DFT results

formula & space group & theory & remark & result \\
\hline
ordered InSe$_{0.5}$S$_{0.5}$ & Pmn2$_{1}$, no. 31 & r2SCAN+rVV10 & - & ρ$_{calc}$ 5.60 g cm⁻³; decomposition energy (negative if stable) 15 meV/atom; E$_{coh}$ 3.42 eV atom⁻¹ \\
Ba$_{2}$AgScO$_{4}$ & P4/mmm, no. 123 & DFT (r2SCAN) & - & average volume per atom 17.9 Å^3/atom \\
X1-erbium monosilicate & - & hybrid DFT (HSE06) & 4f levels left out & calculated lowest direct bandgap 6.73 eV; calculated energy gap including spin-orbit interaction 6.51 eV \\
HfOsN$_{4}$ & Cmcm, no. 63 & r2SCAN+rVV10 & - & magnetic moment per atom 0.00 Bohr magnetons per atom \\
Cs$_{2}$Th$_{3}$Ir$_{7}$Si$_{7}$ & Amm2, no. 38 & r2SCAN+rVV10 & - & average volume per atom 23.2 Å^3/atom \\
CaTa$_{2}$O$_{6}$ (calcium metatantalate) & Pm$\bar{3}$, no. 200 & r2SCANh & - & magnetic moment per atom 0.00 Bohr magnetons per atom \\
Sn2GeO6 & Pbcn & hybrid DFT (HSE06) & - & calculated lowest direct bandgap 3.18 eV; calculated energy gap including spin-orbit interaction 3.18 eV \\
Ba$_{4}$Sr$_{5}$Mn$_{8}$TiO$_{27}$ & R3m, no. 160 & hybrid DFT (HSE06) & - & calculated band-gap energy 3.63 eV \\